First-principles data

Q: What does DFT (PBEsol) give for a neutral vacancy on the Ge sublattice (next to 5 Ge and 5 Mo) in Mo3TaGe7Si (Pm, monoclinic) (24-atom host supercell, chemical potentials taken from the elemental phases)?
A: The E_form is 3.63 eV.

Q: What does SCAN give for a neutral Sr antisite on the Pt site in PtCa3Sr (Pm-3m, cubic) (40-atom host supercell, chemical potentials taken from the elemental phases) (remark: doubtful: it includes the strain energy of another functional's geometry)?
A: The E_form is 5.05 eV.